Simulation summary

With scalar-relativistic LDA, we obtain for an isolated pair of neutral Lu and Hf atoms (lowest electronic state found, head-on collision, by centre-of-mass energy) (remark: not checked against measurements; lacks spin-orbit coupling, which matters here) a r_min(E = 1 eV) of 1.927 Å, a r_min(E = 3 eV) of 1.829 Å, a r_min(E = 10 eV) of 1.649 Å, a r_min(E = 30 eV) of 1.437 Å and a r_min(E = 100 eV) of 1.185 Å.

Calculations on an isolated slab with 2 metal-atom layers built from bulk P42/nmc HfO2 in the (110) orientation (indexing cell 3.6 Å × 3.6 Å × 5.2 Å, H2O uptake of 2 per 26 Å² per side) with HSE06 on r2SCAN+rVV10 geometries (remark: this method missed its lab check; sensitive to the arrangement of H; the k-mesh can miss a band edge) yield an ionization energy (IE) from the bulk VBM to the mean vacuum level of the two faces of 6.49 eV.

Calculations on the reaction step from WCl5* and AlH2* to WCl4* and AlH2Cl* on the W(110) facet with r2SCAN+rVV10//rev-vdW-DF2 (remark: this method puts whole depositions too far uphill) yield a ΔE_rxn (species adsorbed separately) of -1.00 eV.

With ωB97M-V//ωB97X-D3(BJ), we obtain for the gas-phase dissociative electron attachment e⁻ + SiHMe(OEt) → SiH(OEt)⁻ + CH3 (remark: not checked against measurements) a 0 K thermochemical threshold energy of 1.86 eV.

With rev-vdW-DF2, we obtain for solid Zr(hmds)2Cl2 (molecular crystal, space group P212121, 4 formula units per primitive cell, hypothetical packing copied from the Ti analogue) (remark: the real compound may be bridged, and far less volatile) a mean bond length ⟨d(Zr–Cl)⟩ of 2.391 Å, a mean bond length ⟨d(Zr–N)⟩ of 2.038 Å, a min. intermol. Cl-H dist. of 2.84 Å, a min. intermol. C-H dist. of 2.80 Å and a shortest intermolecular H···H distance of 2.25 Å.

With ωB97M-V/SMD//B3LYP-D4 with 12 explicit outer waters, we obtain for the aqueous equilibrium [Si(C3H3O4)(OH)3(H2O)] ⇌ [Si(C3H2O4)(OH)3]⁻ + H2O + H⁺ (ligand, in any protonation state: malonate) (remark: this method missed its lab check; the method's mean absolute error on like measurements is 1.6 log units) a pKa value at 25 °C of -0.3 and a standard Gibbs energy of reaction (Δ_rG°) at 25 °C of -1.5 kJ mol⁻¹.

Calculations on gaseous BiMe (name: methylbismuth) with r2SCAN-D4//ωB97X-D3(BJ) yield an adiabatic ionization energy of 7.59 eV.

Calculations on adsorbed SiH3Cl on the Si0.5Ge0.5(100)-2×1 surface with singly H-terminated dimers (one H per dimer atom) (non-dissociative adsorption, θ = 0.82 nm⁻²) with r2SCAN+rVV10 (remark: one random arrangement of the alloy) yield a d_min(Si_ads···H_surf), nonbonded of 2.77 Å, a maximum change in Si–H bond length upon adsorption of 0.005 Å and a maximum change in Si–Cl bond length upon adsorption of 0.005 Å.